Calculated properties

| compound | space group | theory | E_form [eV atom⁻¹] | lab value |
|---|---|---|---|---|
| Be4B6O13 | R3m | HSE | -2.59 | - |
| Mn2Fe3Sb4 | P42/m | GGA-PBEsol | 0.04 | - |
| Zn5Ga16Si3As24 | P2 | r²SCAN | -0.37 | - |
| AuScO2 | P63/mmc | r²SCAN | -2.44 | - |
| CsCo3In4 | R-3m | r²SCAN+rVV10 | -0.03 | - |
| ZrNb7In20 | Pmm2 | r²SCAN | -0.16 | - |
| La2MnTiO6 | P21/c | r²SCAN+U | -3.39 | - |
| KSc3S5 | P21/m | r²SCAN+rVV10 | -2.15 | - |
| Mg4Rh2CuAgSb4 | Pc | r²SCAN+rVV10 | -0.43 | - |
| TiBeSi | P63/mmc | r²SCAN | -0.55 | - |
| barium stannate | P63/mmc | r²SCAN | -2.44 | - |
| Ti8NiPt8Ge8 | F-43m | r²SCAN | -0.89 | - |
| CuRh2Te4 | C2/m | GGA-PBEsol | -0.33 | - |
| GdAg24InRh6F48 | P-1 | r²SCAN | -1.62 | - |
| Ti6Ta3Pb4C6Sb2 | C2/m | r²SCAN | -0.65 | - |
| YPt3Cu6Au3 | Imm2 | LDA | -0.32 | - |
| SbO(PO4) | C2/c | r²SCAN | -1.93 | - |
| KBeAlTe3 | C2/c | r²SCAN+rVV10 | -0.77 | - |
| AgAlSiSe4 | I-4 | r²SCAN+rVV10 | -0.62 | - |
| rhombohedral cesium germanium tribromide | R3m | HSE06+D3 | -1.23 | - |
| Pt3B | P6322 | r²SCAN | -0.19 | - |
| NiCoTe2 | P-3m1 | r²SCAN | -0.07 | - |
| Ag3Sb | P63/mmc | GGA-PBEsol | 0.02 | Ag3Sb (phase not stated): formation enthalpy = -23 kJ/mol (298 K) |
| Nb2RuPt | P4/mmm | r²SCAN | -0.47 | - |